First-principles data

crystal  case  theory  remark  ¹⁷O QCC (C_Q) [MHz]  EFG asymmetry parameter η
a-InGaZnO₄ (cooling rate 3 K/ps)  O atom (bonded to 2 In, 1 Ga and 1 Zn; to 2 In and 1 Ga without the defect; 2.05 Å from the defect) at an O vacancy (charge 0; the missing O was bonded to 2 In and 1 Zn; nearest metals In at 1.8 Å, In at 1.9 Å, Zn at 2.0 Å, Ga at 3.0 Å and Zn at 3.4 Å)  DFT-r2SCAN  such values missed their lab check; a learned potential made the glass  2.82  0.71